DFT results

1. BaAgP (space group P63/mmc): strained cells' levels (r2SCAN, without spin-orbit coupling) electron DP constant 3.5 eV
2. ZnAl2GeN4 (space group I-42m): Boltzmann equation in r2SCAN wave-like tunneling fraction of the lattice thermal conductivity at room temperature from the Boltzmann transport equation with r2SCAN 0.23 %, κph anisotropy ratio (max/min, 300 K, r2SCAN-BTE) 1.11, κ_lat along the lowest-conductivity axis (T = 300 K, BTE, r²SCAN) 73.56 W/m·K, mean fractional phonon linewidth ⟨Γ/ω⟩ at room temperature from r²SCAN 0.4 %, isotropic average of the lattice thermal conductivity at room temperature at the r2SCAN level 79.04 W/m·K
3. Na2Sn(BO3)2 (space group R-3): HSE06 hybrid DFT calculated minimum direct band gap 5.84 eV
4. V3MoO6 (space group R32): r2SCAN+U+rVV10, with HSE06's ε∞ maximum longitudinal piezoelectric voltage coefficient 0.5 mV m/N, highest piezoelectric coupling k² for thickness-longitudinal vibration 0.0 %, highest piezoelectric coupling k² for thickness-shear vibration 0.0 %, largest ratio of the squared effective piezoelectric coefficient e31,f to the absolute permittivity 0.1 GPa
5. Zn2Ge2AsP3 (space group C2): TASK calculated electronic band gap 1.73 eV
6. (0001) HfTaNi6 surface (space group P-6m2), nonmagnetic calculation: r2SCAN meta-GGA surface energy γ 2.30 J/m²
7. PtTeO4 (space group P42/m): r2SCAN meta-GGA shear modulus μ 11 GPa, modulus of elasticity 30 GPa
8. germanium dioxide (GeO2) (space group I-43m): r2SCAN meta-GGA highest piezoelectric coupling k² for thickness-longitudinal vibration 2.7 %, highest longitudinal piezoelectric charge constant 6.1 pC/N, piezoelectric coefficient e33 along the direction of its maximum 0.21 C m⁻², maximum e31,f 0.18 C m⁻², maximum longitudinal piezoelectric voltage coefficient 162.7 mV m/N, largest ratio of the squared effective piezoelectric coefficient e31,f to the absolute permittivity 0.9 GPa